Computed values

tetragonal Fe2PdAg (P4/mmm) | r2SCAN | energy of formation -0.07 eV/atom
triclinic Au4ZrO4 (P1) | r2SCAN | energy of formation -1.24 eV/atom
orthorhombic Ca4MgO5 (Pmn2_1), nonmagnetic calculation | r2SCAN+U | energy of formation -3.20 eV/atom
tetragonal Li17MgFe18Se20S16 (I-4) | r2SCAN+rVV10 | energy of formation -0.84 eV/atom
szomolnokite (FeSO4·H2O) (C2/c) | r2SCAN+U | energy of formation -1.48 eV/atom; vs experiment: formation enthalpy = -297.3 kcal/mol for FeSO4(H2O) (szomolnokite)
hexagonal Li4Pt9H27 (P6/mmm) | r2SCAN | energy of formation -0.16 eV/atom
triclinic CoRuF6 (P-1) | r2SCAN+U+rVV10 | energy of formation -2.12 eV/atom
rhombohedral Hf5Nb3 (R-3m) | r2SCAN | energy of formation 0.06 eV/atom
orthorhombic RbCuS (Cmcm) | r2SCAN+rVV10 | energy of formation -0.85 eV/atom
Li3Co4Ni3Ga8 (Cmmm) | r2SCAN | energy of formation -0.27 eV/atom
monoclinic IrSiO4 (P2_1) | r2SCAN | energy of formation -1.89 eV/atom
orthorhombic Ti2OsO6 (Pmn2_1) | r2SCAN+U | energy of formation -2.55 eV/atom
monoclinic KBaFe3O6 (P2_1) | r2SCAN+U | energy of formation -1.93 eV/atom
orthorhombic BaYGaO4 (Cmcm), nonmagnetic calculation | r2SCAN+U | energy of formation -3.08 eV/atom
monoclinic CoPt2Te4 (C2/m), nonmagnetic calculation | r2SCAN+rVV10 | energy of formation -0.21 eV/atom
tetragonal VZn2 (I4/mmm) | r2SCAN | energy of formation -0.12 eV/atom
Ni2TiS4 (Cm) | r2SCAN | energy of formation -0.90 eV/atom
tetragonal Mn2PtAl (I4/mmm) | r2SCAN | energy of formation -0.60 eV/atom
tetragonal MgInO2 (P4_2/mmc) | r2SCAN | energy of formation -1.94 eV/atom
tetragonal NiAl3Ge3 (P4/nmm) | r2SCAN | energy of formation -0.03 eV/atom
tetragonal Mn3Ni (P4/mmm) | r2SCAN | energy of formation -0.14 eV/atom
rhombohedral Ag3RuCl6 (R-3m) | r2SCAN+rVV10 | energy of formation -0.64 eV/atom
BiNbO4 (P32) | r2SCAN | energy of formation -2.18 eV/atom
Ga2SiTe5 (Pnnm) | r2SCAN+rVV10 | energy of formation -0.23 eV/atom
orthorhombic Fe3VO6 (Pna2_1) | r2SCAN | energy of formation -1.91 eV/atom
orthorhombic YPdRuO5 (Pbam) | HSE06 | energy of formation -1.66 eV/atom
monoclinic VMoC (P2_1/c) | r2SCAN | energy of formation -0.38 eV/atom
monoclinic Bi2NiO5 (Cc) | r2SCAN+U+rVV10 | energy of formation -1.11 eV/atom
trigonal BaMoS3 (P321) | r2SCAN | energy of formation -1.30 eV/atom
Fe3H (I-4m2) | r2SCAN | energy of formation 0.03 eV/atom
tetragonal Mn2Fe5GaN8 (I4/mmm) | r2SCAN | energy of formation -0.10 eV/atom
orthorhombic Nb2Mn4Si5 (Ibam) | PBEsol | energy of formation -0.59 eV/atom